DFT results

Within harmonic transition-state theory on RPBE//rev-vdW-DF2, the dissociation of adsorbed MoO2F2 into adsorbed MoOF2 and O on Si-precovered Mo(110) (10.7 Si atoms per nm²) (periodic surface cell of 1.12 square nanometres) (remark: the barrier may be too high, as the path starts above the reactants' lowest state; may be too fast, as any rise to the separated fragments isn't counted) is found to have a common logarithm of the reaction probability per molecule striking the surface from the gas at 300 °C of -4.9.
Within harmonic transition-state theory on r²SCAN+rVV10//rev-vdW-DF2, H2O2* dissociating to OOH* + H* on Ir(111) at 2.5 Me-amd/nm² (1.61 nm² cell, Me-amd: N,N'-dimethylacetamidinate) (remark: the same calculation in rev-vdW-DF2 missed its lab check on clean surfaces' barriers; any barrier to entering the layer is left out) is found to have a common logarithm of the reaction probability per surface collision from the gas phase at 300 °C, layer blocking not included of 0.0.
Within harmonic transition-state theory on r²SCAN+rVV10//rev-vdW-DF2, the reaction RuH2(PF3)4* → RuH2(PF3)3* + PF3* on Al-terminated RuAl(100) (remark: the same calculation in rev-vdW-DF2 missed its lab check on barriers; only an estimate, as no saddle converged) is found to have a common logarithm of the reaction probability per molecule striking the surface from the gas at 300 °C of -1.0.
the dissociation of adsorbed RhCl(PF3)2 into adsorbed Rh(PF3)2 and Cl on Al-precovered Rh(111) (11.4 Al atoms per nm²) (periodic surface cell of 1.57 square nanometres) was studied in harmonic transition-state theory on r²SCAN+rVV10//rev-vdW-DF2 (remark: the same calculation in rev-vdW-DF2 missed its lab check on clean surfaces' barriers; the surface itself rearranges; counts from the reactant's rearranged layer; the top may be too high, as its layer is in a higher form than the reactant's; the search may have missed a lower arrangement of the layer; the slab's lower magnetic state isn't used; may be too fast, as any rise to the separated fragments isn't counted), where its common logarithm of the reaction probability per molecule striking the surface from the gas at 300 °C equals 0.0.
the reaction Pt(CH3)3(Cp)* → Pt(cyclo[CCHCHCHCH])(CH3)3* + H* on Si-terminated PtSi(011) (axes b < a < c) precovered with 2.5 H per nm² (periodic surface cell of 1.58 square nanometres) was studied in harmonic transition-state theory on r²SCAN+rVV10//rev-vdW-DF2 (remark: the same calculation in rev-vdW-DF2 missed its lab check on clean surfaces' barriers; any barrier to entering the layer is left out; may be too fast, as any rise to the separated fragments isn't counted), where its common logarithm of the reaction probability per surface collision from the gas phase at 300 °C, layer blocking not included equals -1.3.
the reaction Ru(cymene)(chd)* → Ru(cyclo[C(CH(CH3)2)CHCHC(CH2)CHCH])(chd)* + H* on Ru(0001) precovered with 5.0 O per nm² (1.59 nm² cell, chd: 1,3-cyclohexadiene, cymene: p-cymene) was studied in harmonic transition-state theory on optB88-vdW//rev-vdW-DF2 (remark: the same calculation in rev-vdW-DF2 missed its lab check on clean surfaces' barriers; any barrier to entering the layer is left out; may be too fast, as any rise to the separated fragments isn't counted), where its common logarithm of the reaction probability per surface collision from the gas phase at 300 °C, layer blocking not included equals 0.0.
Within harmonic transition-state theory on RPBE//rev-vdW-DF2, the conversion of adsorbed Cu(acac)2 into adsorbed Cu(acac) plus adsorbed acac on Al-terminated θ-CuAl2(001) covered beforehand with 2.7 CH3CH(CH2)CH3 per nm² (1.83 nm² cell, acac: acetylacetonate) (remark: the surface itself rearranges; the layer rearranges into a higher form than its reference, and a lower one may exist; the search may have missed a lower arrangement of the layer; may be too fast, as any rise to the separated fragments isn't counted) is found to have a common logarithm of the reaction probability per surface collision from the gas phase at 300 °C, layer blocking not included of -7.5.
Within harmonic transition-state theory on rev-vdW-DF2, SiH3N(CH3)2* → N(CH3)2* + SiH3* on C54-TiSi2(111) (Si-terminated) with 10.3 Cl/nm² preadsorbed (periodic surface cell of 1.36 square nanometres) (remark: this method missed its lab check on clean surfaces' barriers; the layer has a lower arrangement that the search missed; the barrier may be too high, as the path starts above the reactants' lowest state; the surface itself rearranges; counts from the reactant's rearranged layer; the top may be too high, as its layer is in a higher form than the reactant's; may include a further rebuilding of the surface; DFT didn't follow the whole path; may be too fast, as any rise to the separated fragments isn't counted) is found to have a common logarithm of the reaction probability per surface collision from the gas phase at 300 °C, layer blocking not included of -26.9.
Within harmonic transition-state theory on RPBE//rev-vdW-DF2, the elementary step H2O* → OH* + H* on the Si termination of tetragonal WSi2(112) at 14.5 nm⁻² O precoverage (periodic surface cell of 1.24 square nanometres) (remark: the layer has a lower arrangement that the search missed; the surface itself rearranges; the layer rearranges into a higher form than its reference, and a lower one may exist; may include a further rebuilding of the surface; any barrier to entering the layer is left out; only an estimate, as no saddle converged) is found to have a common logarithm of the reaction probability per surface collision from the gas phase at 300 °C, layer blocking not included of -9.7.
Within harmonic transition-state theory on r²SCAN+rVV10//rev-vdW-DF2, dissociation of adsorbed Si3H8 into SiH3SiH2SiH2* and H* on the Ru/Si-terminated (110) surface of CsCl-type RuSi at an O precoverage of 12.3 nm⁻² (periodic surface cell of 0.97 square nanometres) (remark: the same calculation in rev-vdW-DF2 missed its lab check on clean surfaces' barriers; the layer has a lower arrangement that the search missed; the surface itself rearranges; counts from the reactant's rearranged layer; the search may have missed a lower arrangement of the layer; may include a further rebuilding of the surface; any barrier to entering the layer is left out) is found to have a common logarithm of the reaction probability per surface collision from the gas phase at 300 °C, layer blocking not included of -6.2.